First-principles data

## CuMn3Ti4 (Pmmm)
DFT-r2SCAN results
magnetic moment: 0.4 μB per atom

## AcAs (Fm-3m)
DFT-HSE06 results
calculated band gap: 0.4 eV

## In9Ir4Sc11 (Cmmm)
DFT-r2SCAN results
net spin moment (with spin-orbit coupling): 0.63 μB per formula unit

## Co2Mg3Sc2 (Cmmm)
DFT-r2SCAN results
plasma frequency: 3.59 eV
rms Fermi velocity: 4.95 ×10⁵ m/s
resistivity times mean free path: 22.3 ×10⁻¹⁶ Ω m²
lowest plasma frequency: 0.96 eV
highest plasma frequency: 4.49 eV
resistivity times mean free path along best axis: 15.4 ×10⁻¹⁶ Ω m²

## Pt2SrZr (P4/mmm)
DFT-r2SCAN results
quadrupole coupling size (Zr): 26.2 MHz
highest NQR line (Zr): 7.85 MHz

## Ag2SnSr5 (I4/mcm)
DFT-r2SCAN results
volume: 36 Å³ per atom

## Ga2TeSeS (Cc)
r2SCAN with spin–orbit coupling results
valence spin splitting: 57 meV
conduction spin splitting: 34 meV
conduction spin splitting coefficient α: 0.96 eV Å

## FeRhIrPt (Pmmm)
DFT-r2SCAN results
mean Bader charge (Fe): 0.93 e
mean Bader charge (Rh): -0.08 e
mean Bader charge (Ir): -0.36 e
mean Bader charge (Pt): -0.49 e